Computed values

Calculations on the reaction O-H* + Mo(NtBu)2(NMe2)2 → O-Mo(NtBu)2(NMe2)* + HNMe2 (Mo(NtBu)2(NMe2)2 = bis(tert-butylimido)bis(dimethylamido)molybdenum) on amorphous HfO₂ film surface with an areal OH density of 6.7/nm² (2.39 nm² cell) with HSE06-D3(BJ)//r2SCAN+rVV10 (remark: r2SCAN+rVV10 missed its lab check on barriers; one patch of a glass that a learned potential made) yield an activation barrier (from the adsorbed state) of 0.28 eV and a transition-state energy (relative to the separated reactants) of -1.53 eV.